Simulation summary

| compound | case | theory | remark | quadrupole coupling C_Q of ²H [MHz] | field-gradient asymmetry η |
|---|---|---|---|---|---|
| amorphous InGaZnO4 (cooled at 3 K/ps) | H atom (neighbours Zn at 1.65 Å (which has 4 O), Zn at 1.82 Å (5 O); nearest O at 2.73 and 2.73 Å) at interstitial H (charge -1; as H on metal; nearest metals Zn at 1.6 Å, Zn at 1.8 Å, Ga at 3.0 Å, Zn at 3.4 Å and Zn at 3.4 Å) | HSE06 on r2SCAN geometries | such values missed their lab check, which had only other elements; a learned potential made the glass; usually not the lowest form at this charge; includes a lasting rearrangement of the glass | 0.042 | 0.75 |